{"compound": "F–P bond scission of PF* to F* + P* over the Co/Si termination of CoSi(100)", "method": "rev-vdW-DF2", "remark": "this method missed its lab check", "intrinsic activation energy of the surface step, from the adsorbed reactant [eV]": 0.22}
{"compound": "CuAl2", "space_group": "I4/mcm", "system": "free-standing [001] NW (diameter 1.35 nm), wire stoichiometry Al32Cu16, 48 atoms in the 1D unit cell", "method": "RPBE on rescaled r2SCAN geometries", "remark": "not checked against measurements; partly reconstructed from the ideal cut", "energy per atom relative to the bulk crystal at 0 K [eV per atom]": 0.299, "energy relative to bulk, normalised to the nominal surface area (T = 0 K) [J/m^2]": 1.09}
{"compound": "HfAl", "space_group": "Cmcm", "system": "0.2 atomic percent excess hafnium", "method": "RPBE + transition-state theory with r2SCAN vibrations", "remark": "the same calculation in r2SCAN missed its lab check on diffusion in compounds; a lower path may exist", "diffusion activation energy Q in the c direction at 300 °C for net transport of entire formula units (not tracer diffusion) [eV]": 2.18, "base-10 logarithm of the formula-unit diffusion coefficient for net, non-tracer transport parallel to c, in cm²/s, at 100 °C": -34.3, "base-10 logarithm of the formula-unit diffusion coefficient for net, non-tracer transport parallel to c, in cm²/s, at 300 °C": -23.7, "base-10 logarithm of the formula-unit diffusion coefficient for net, non-tracer transport parallel to c, in cm²/s, at 400 °C": -20.9}
{"compound": "CoSi2", "space_group": "Fm-3m", "system": "Ni on Si's site", "method": "PBEsol on r2SCAN geometries", "remark": "not checked against measurements", "Ni impurity formation energy, referenced to bulk Ni and bulk Si [eV]": 1.27}
{"compound": "Al adatom defect on a suspended 1T-SnSe2 monolayer", "method": "r2SCAN+rVV10", "remark": "a shallow level, mostly set by the cell's size; depends on the cell's size; such values missed their lab check", "(+/0) CTL above the VBM [eV]": 0.76, "donor ionization energy (+/0) [eV]": 0.34, "CTL (+1/0) w.r.t. vacuum [eV]": -5.57}
{"compound": "single Al adatom at an A-type step on Al(111) with 50% Co in the edge row, at every other site", "method": "RPBE", "remark": "the same calculation in r2SCAN+rVV10 missed its lab check on barriers; the adatom is metastable, as it's lower once it enters or rearranges the surface; it may sink or react before it hops; probably depends on the cell's size; the clean slab's structure differs between functionals; the added element's arrangement is assumed", "activation energy for adatom hopping along the foot of the step [eV]": 0.467}
{"compound": "the gas-phase dissociative ionization e⁻ + BH(NH2) → BH + NH2⁺ + 2 e⁻", "method": "B2GP-PLYP-D3(BJ)//ωB97X-D3(BJ)", "remark": "not checked against measurements", "Eth (thermochemical, 0 K) [eV]": 16.20}
{"compound": "BN/NiSi(111) with mixed Ni/Si termination", "method": "rev-vdW-DF2", "shortest B–Ni bond length between adsorbate and surface [Å]": 1.99, "shortest B–Si bond length between adsorbate and surface [Å]": 2.00, "shortest N–Si bond length between adsorbate and surface [Å]": 1.80, "B-N bond length of the adsorbed species [Å]": 1.40}
{"compound": "InP", "space_group": "F-43m", "system": "under uniaxial strain perpendicular to (100), in-plane lattice parameters fixed", "method": "DFT (r2SCAN)", "energy relative to the unstrained structure at 18% tensile strain [meV/atom]": 220.3, "energy relative to the unstrained structure at 21% tensile strain [meV/atom]": 291.1, "energy relative to the unstrained structure at 24% tensile strain [meV/atom]": 368.6, "energy relative to the unstrained structure at 27% tensile strain [meV/atom]": 451.9, "energy relative to the unstrained structure at 30% tensile strain [meV/atom]": 539.7, "energy relative to the unstrained structure at 33% tensile strain [meV/atom]": 630.8}
{"compound": "pair of neutral Ir and Bi atoms in vacuum", "system": "Φ = V/VC, with VC the bare-nucleus Coulomb repulsion, lowest electronic state found", "method": "scalar-relativistic r2SCAN", "remark": "not checked against measurements", "Coulomb screening factor for atoms 1 Å apart": 0.00420, "Coulomb screening factor for atoms 1.1 Å apart": 0.00296}
{"compound": "SiO2", "space_group": "P3121", "system": "cleavage on the (0001) plane, α-quartz structure, cut between atomic planes 0.54 Å apart, with O outermost on both sides", "method": "r2SCAN+rVV10 on r2SCAN geometries", "remark": "not checked against measurements; may depend on the slab's thickness; the slab may have begun to change phase, so it may depend on the thickness", "relaxed work of separation W_sep in the 1×1 surface cell (both surfaces combined) [J/m^2]": 1.422}
{"compound": "Sb_Cu defect 5.4 Å below the Cu(100) surface", "method": "rev-vdW-DF2", "remark": "this method missed its lab check on pure metals", "substitutional incorporation energy (Sb source: gaseous SbH3 minus 3/2 H2, Cu sink: crystalline Cu) [eV]": -0.86}